Computed values

tetragonal Si₂H₆S in P4₂nm; r2SCAN+D4; net moment 0.0 μB/atom